First-principles data

Calculations on Ag2BiO3 (Pnn2, No. 34) with r²SCAN yield an energy above the ground-state hull of 0.0 meV/atom, an E_coh of 3.40 eV atom⁻¹, a mass density of 8.60 g/cm3 and a DFT+SOC formation energy of -0.559 eV atom⁻¹.
Calculations on Y3Cu2Ag (P4/mmm, No. 123) with r²SCAN yield a width of the energy range where the principal components of Re ε differ in sign of 0.00 eV and an interband ε2 averaged over 800–2500 nm of 30.